{"formula": "bare C54-TiSi2(001)", "case": "C atom (bonded to 3 H, and to Si of the surface) of intact adsorbed CH3, coverage 0.64 per nm²", "xc": "RPBE ΔSCF on r²SCAN+rVV10 geometries", "remark": "its lab check passed, but had no case like this; the thin slab distorts; the surface is metastable, as it has a lower form", "core-level C 1s binding energy (from the Fermi level, calibrated to one measured line) [eV]": 284.32}
{"formula": "4H-SiC", "case": "F_C-C_Si complex, 4H polytype, charge +2, spin 1/2, on the hexagonal site of Si and the quasi-cubic site of C, about Cs symmetry, nucleus: C with 1 C at 1.57 Å and 3 Si at 1.92 to 1.97 Å, 1.57 Å from the atom with the most spin", "xc": "HSE", "principal ¹³C hyperfine value (smallest in size) [MHz]": -22.8, "principal ¹³C hyperfine value (middle in size) [MHz]": -23.9, "principal ¹³C hyperfine value (largest in size) [MHz]": -25.7, "core-polarization part of the isotropic ¹³C hyperfine coupling [MHz]": 2.10}